| formula | symmetry | case | method | remark | engineering shear strain γ at the ideal shear strength [%] |
|---|---|---|---|---|---|
| gallium(III) nitride (GaN) | P6_3mc | wurtzite structure, in shear on (10-10) along [0001], other stresses relaxed | RPBE | not checked against measurements; in r2SCAN an instability sets in before the peak; the crystal gives way abruptly | 32.4 |